Computed values

With GGA-PBEsol, we obtain for monoclinic Al2Ga2NAs3 (space group Pm) an atomic volume of 19 A^3/atom.